YAl3N4 (space group Cm), Ba on Al's site, an ordered alloy, on the 2a site with 4 N neighbours at a mean 1.96 Å, in the growth that favours it most, with chemical potentials relative to the elements of -0.48 eV for Ba and -2.23 eV for Al by r²SCAN with HSE06 band edges + a polaron self-interaction correction (remark: the host itself is unstable; the chemical potentials are unsure; not converged with the cell's size; not checked against measurements) => formation energy at the VBM for charge state 0 2.33 eV